When Hg$_{5}$SSe$_{2}$Te$_{2}$ (No. 160) is calculated with DFT-HSE06, the calculated band gap is 0.00 eV.